## MgMoN2 (space group P63/mmc), +4.5% shear strain between [11-20] and [0001]
HSE06 results
photon energy at which the absorption coefficient reaches 10 μm⁻¹: 2.631 eV
spectral reflectance at 589 nm: 30.64 %
index of refraction at 589 nm: 3.480
optical extinction coefficient at a wavelength of 589 nm: 0.001
index of refraction at 193 nm: 3.179
optical extinction coefficient at a wavelength of 193 nm: 1.499

## BaCaGeS₄ (space group P2₁/m, monoclinic)
PBEsol results
photon energy at which the absorption coefficient reaches 10 μm⁻¹: 3.426 eV
spectral reflectance at 589 nm: 20.74 %
index of refraction at 589 nm: 2.672
optical extinction coefficient at a wavelength of 589 nm: 0.000
index of refraction at 193 nm: 2.341
optical extinction coefficient at a wavelength of 193 nm: 2.263